DFT results

## Ag3Sn5Bi2 [Pm]
r2SCAN+rVV10 results
cell volume per atom: 29.6 Å³ per atom